Computed values

PBEsol (partly with r2SCAN force constants) + T-matrix and Boltzmann transport run on MgO (Fm-3m), P on Mg's site, charge +1, no free-carrier scattering, 1e20 defects/cm³ (remark: the same calculation in r2SCAN missed its lab check on dopants that give free carriers; the defect's scattering is probably a little low) finished: ⟨τ_ph-def⁻¹⟩ at 2 THz (IFC perturbation only) = 0.60 ns⁻¹, ⟨τ_ph-def⁻¹⟩ at 3 THz (IFC perturbation only) = 3.0 ns⁻¹, ⟨τ_ph-def⁻¹⟩ at 4 THz (IFC perturbation only) = 9.2 ns⁻¹, ⟨τ_ph-def⁻¹⟩ at 6 THz (IFC perturbation only) = 82 ns⁻¹, ⟨τ_ph-def⁻¹⟩ at 8 THz (IFC perturbation only) = 130 ns⁻¹, ⟨τ_ph-def⁻¹⟩ at 12 THz (IFC perturbation only) = 170 ns⁻¹
B3LYP-D4/C-PCM run on first intermediate in the aqueous cleavage of the Si-N bond of Si(OH)-NH at a corner of the cage Si4(NH)6, whose other corners bear H (a cluster model of silicon nitride) by water (helped by H3PO4), 3 further explicit waters, etchant at 1 mol/L, associative path; at this point: adduct finished: interatomic distance r(Si-N) for the bond to the departing group = 1.759 Å
transition-state theory on ωB97M-V//r2SCAN+rVV10 run on methylated amorphous SiO₂ with 2.8 Si-CH₃/nm² and 1.4 OH/nm² (model of SiOCH), reaction O-H* + HfCp2Me2 → O-Hf(C5H5)2Me* + CH4 (HfCp2Me2 = bis(cyclopentadienyl)dimethylhafnium), cell footprint 1.45 nm², gas pressure set to 10 Pa (remark: r2SCAN+rVV10 missed its lab check on sticking probabilities; one patch of a glass that a learned potential made; the slab may have a lower form) finished: log10 of net reaction events per site per second at 150 °C, disregarding competing reactions = 0.8, log10 of net reaction events per site per second at 250 °C, disregarding competing reactions = 0.1, log10 of net reaction events per site per second at 350 °C, disregarding competing reactions = -0.4, log10 of net reaction events per site per second at 450 °C, disregarding competing reactions = -0.7
ωB97M-V without VV10//ωB97X-D3(BJ) run on gaseous SiHBr2I, name: dibromoiodosilane finished: molecular dipole moment = 0.60 D
rev-vdW-DF2//r2SCAN+rVV10 run on clean Ni(111) surface after uptake of 1.6 S atoms/nm², reaction H2S(g) → S(surface) + H2(g), simulation cell with a 0.62 nm² cross-section parallel to the surface (remark: r2SCAN+rVV10 missed its lab check; its electronic state is in doubt) finished: cumulative average reaction energy up to this coverage, starting from zero = -2.04 eV
LDA run on Ca/Si co-doped zinc-blende GaN (4.17% Ca and 4.17% Si, as fractions of cation sites), σ = 0, single SQS configuration, Ga₄₄Ca₂Si₂N₄₈ (remark: not checked against measurements) finished: lattice parameter a = 4.471 Å
r2SCAN+rVV10 on rescaled PBEsol geometries run on Mo(523) (Im-3m), miscut from (211), without reconstruction (remark: not checked against measurements) finished: work function = 4.24 eV; vs experiment: Mo (bcc, Im-3m): work function = 4.4 eV (polycrystal)
LAK on r2SCAN geometries run on amorphous In-Ga-Zn-O (In:Ga:Zn = 1:4:1), In atom (bonded to 6 O; 2.23 Å from the defect) at an O vacancy (charge 0; the missing O was bonded to 1 In and 2 Ga; nearest metals Ga at 1.3 Å, Ga at 1.6 Å, In at 2.2 Å, In at 3.4 Å and Ga at 3.4 Å) (remark: such values missed their lab check, which had only other elements; a learned potential made the glass) finished: C_Q(¹¹⁵In) = 185 MHz
r2SCAN run on diamond-cubic Ge (Fd-3m), Au on Ge's site finished: Q_Bader(Au), q = +1 = -0.58 e, Q_Bader(Au), q = 0 = -0.65 e, Q_Bader(Au), q = -1 = -0.73 e
harmonic transition-state theory on r2SCAN+rVV10//rev-vdW-DF2 run on the reaction Ti(C6H6)(NH3)* → Ti(NH3)* + C6H6* on N/Ti-terminated TiN(100) (remark: the same calculation in rev-vdW-DF2 missed its lab check on barriers) finished: log10 of the forward rate coefficient in s⁻¹ at 200 °C = -4.6, log10 of the forward rate coefficient in s⁻¹ at 300 °C = -1.0, log10 of the forward rate coefficient in s⁻¹ at 400 °C = 1.5, common logarithm of the rate constant of the back reaction in s⁻¹ per site, at 300 °C and unit coverages = 13.1
CCSD(T)//ωB97X-D3(BJ) run on the gas-phase dissociative ionization e⁻ + Ag(NH3) → Ag + NH3⁺ + 2 e⁻ (remark: not checked against measurements) finished: thermodynamic threshold energy at 0 K = 10.37 eV
scalar-relativistic r2SCAN run on isolated neutral Al–I atom pair, for the lowest-energy unrestricted determinant found finished: S² expectation value at an internuclear distance of 0.6 Å = 0.00, S² expectation value at an internuclear distance of 0.7 Å = 0.00, S² expectation value at an internuclear distance of 0.8 Å = 0.00, S² expectation value at an internuclear distance of 0.9 Å = 0.00, S² expectation value at an internuclear distance of 1 Å = 0.00, S² expectation value at an internuclear distance of 1.1 Å = 0.00
transition-state theory on optB88-vdW//r2SCAN+rVV10 (no better than guessing on published processes) run on bare W(110) versus amorphous SiO2 with 4.1 OH per nm², initial uptake of HfCl4 after the inhibitor 1,3-diisopropylimidazol-2-ylidene (100 Pa; a layer with a one-molecule gap in each cell wherever it stays, which leaves SiO2 with none), precursor at 10 Pa (remark: r2SCAN+rVV10 missed its lab check on sticking probabilities; first steps on ideal surfaces, not a film's selectivity; one patch of a glass that a learned potential made; the slab has a lower form; this approach missed its lab check on selectivity; uptake on SiO2 may be too high; uptake on W(110) may be too high) finished: orders of magnitude by which uptake on W(110) is faster than on SiO₂ at 150 °C = 0.0, orders of magnitude by which uptake on W(110) is faster than on SiO₂ at 250 °C = 0.0, orders of magnitude by which uptake on W(110) is faster than on SiO₂ at 350 °C = 0.1
r2SCAN run on Si (Fd-3m), indium replacing silicon at the Shockley partial of 90° character, Burgers vector 1/6⟨112⟩, line along ⟨110⟩, glide plane (111), core structure: glide set, with the single-period reconstruction, one defect per 15.4 Å of line (remark: not checked against measurements) finished: (0/-1) transition level above the bulk valence band maximum for the defect in bulk material = 0.07 eV
HSE06 on r2SCAN geometries run on reduced-density amorphous InGaZnO₄ (ρ = 4.75 g cm⁻³), O atom (bonded to 3 Ga; to 1 In and 3 Ga without the defect; 3.65 Å from the defect) at interstitial H (charge -1; as H on metal; nearest metals Zn at 1.6 Å, In at 2.1 Å, Zn at 2.1 Å, Ga at 3.0 Å and In at 3.2 Å) (remark: such values missed their lab check; a learned potential made the glass; usually not the lowest form at this charge) finished: C_Q(¹⁷O) = 5.04 MHz
r2SCAN run on CuAu-ordered AlGaAs₂ (P-4m2), substitutional Sb impurity at the Al site, atomically ordered alloy finished: Q_Bader(Sb), q = +2 = 0.60 e, Q_Bader(Sb), q = +1 = 0.60 e, Q_Bader(Sb), q = 0 = 0.60 e
r2SCAN run on alpha-Al₂O₃, Cl–vacancy complex (Cl_O–Vac_O), minimum-energy geometry along the jump path (remark: a rival form or path lies close; a doubtful electronic state; not checked against measurements) finished: relaxation volume ΔV_rel of the +1 charge state, Fermi energy at the valence band edge = 9.9 Å3, charge-state +1 relaxation volume, Fermi level pinned to the conduction band edge = 17.8 Å3
r2SCAN run on Si3N4 (P63/m), β-Si3N4-type structure, in shear on (0001) along [-12-10], other stresses relaxed finished: smallest silicon–nitrogen separation at maximum stress between atoms that were neighbours at zero strain = 1.71 Å, length of the longest original Si–N bond at the stress maximum = 1.81 Å
r2SCAN+rVV10 run on a 6-atom W cluster on monolayer MoS2, lowest heaped or upright form finished: shortest W-W distance in the cluster = 2.42 Å, distance to the nearest surface S atom = 2.31 Å, net Bader charge of the cluster = 1.89 e, cluster-projected net spin moment, Hirshfeld scheme = 1.2 Bohr magnetons, energy to detach the cluster from the support with its shape held frozen (positive if bound) = 6.94 eV
r2SCAN on r2SCAN+rVV10 geometries run on clean (110) surface of tungsten, surface W atom (bonded to 10 W, and to C of the adsorbate; 0.1 Å above the adsorbate-free surface's top heavy atom; one of 2 alike) beside the adsorbed product of the step CoCp(CO)2 → Co(C5H5)(CO)* + CO*, adsorbed at a surface density of 0.88 × 10¹⁴ per cm² (remark: the product may have lower forms) finished: ground-state Bader charge of W = 0.29 e, Bader charge of W with the core hole (hole charge included) = -0.29 e, peak-to-peak variation of the initial-state tungsten 4f7/2 shift among like atoms = 0.17 eV
RPBE on rescaled r2SCAN geometries run on Cu (Fm-3m), B_i–Cl_Cu defect pair, supercell size: 108 sites (remark: not checked against measurements; the lone B has another site of nearly the same energy) finished: E_b of the most stable configuration found (E_b > 0 for attraction) = 0.129 eV
r2SCAN+rVV10//rev-vdW-DF2 run on elementary step Ni(CO)₄* → Ni(CO)₃* + CO* on the Al/Ni termination of NiAl(110) in the presence of 22.4 preadsorbed Ni atoms/nm², 0.94 nm² of surface per periodic cell (remark: the same calculation in rev-vdW-DF2 missed its lab check on clean surfaces' barriers; may include the slab's own magnetism; it binds differently on the clean surface) finished: E_TS(covered) − E_TS(clean), both relative to the gas phase = -2.37 eV
r2SCAN+rVV10 run on amorphous TiO2 with 4.1 OH per nm², MoCl5 adsorbed on a full inhibitor layer of butanethiol (bound by BuSH + OH* → C4H9S* + H2O; 2.7 per nm²), less one molecule per cell,, 1.46 nm² cell (remark: one patch of a glass that a learned potential made) finished: minimum Cl(molecule)–Ti(surface) distance = 2.38 Å, smallest separation between an Mo atom of the molecule and an S atom of an inhibitor = 2.37 Å, height of the precursor Mo atom above the topmost heavy atom of the undisturbed layer = -0.2 Å, net molecular charge in the adsorbed state (Bader partitioning) = -0.41 e
r2SCAN-D4//ωB97X-D3(BJ) run on gas-phase dissociative ionization e⁻ + SiH3(NMe2) → SiH3 + NMe2⁺ + 2 e⁻ (remark: not checked against measurements; a ground state's spin is unsure; the ion is taken intact, though it has a lower isomer) finished: thermodynamic threshold energy at 0 K = 12.05 eV